Formula; Symmetry; Case; Method; Remark; Formation energy E_f [eV]
WSiC2; P3m1; neutral C-on-Si antisite (site 2 of 2), 32-atom cell, from the pure elements; GGA-PBE; doubtful: it includes the strain energy of another functional's geometry; 3.4
TaNb2N3; P-6m2; neutral Nb-on-Ta antisite, 24-atom cell, from the pure elements; r2SCAN meta-GGA; -; 0.0
monoclinic In4AlP3As2; Cm; Vac(P)× (next to 1 Al and 3 In), 30-atom cell, from the pure elements; PET-OMat-S (machine-learned potential); -; 2.5
monoclinic AgSbBr4; P2/m; O(i)×, 24-atom cell, from the pure elements; PBE+D3(BJ); -; -0.3